Within HSE06 on r2SCAN+rVV10 geometries, a vdW bilayer of In₂S₃ with α-In₂Se₃-type layers stacked AcBbA BcCaB and their four-coordinate sides in contact (vertical pressure Pz = 4 GPa, site labels in bottom-up order, uppercase anions) (remark: not checked against measurements; a layer's own planes slip at some shifts, so it may keep its form only by symmetry) is found to have a difference in mean electrostatic potential at the atomic sites (upper layer minus lower) of 45.3 mV. Within rev-vdW-DF2 with spin-orbit coupling, 2L MoSi₂N₄ (parallel, AbBcBbA BcCaCcB) (under -2% biaxial strain, stacking listed bottom to top, anions in uppercase) (remark: not checked against measurements) is found to have a difference in mean electrostatic potential at the atomic sites (upper layer minus lower) of 104.8 mV.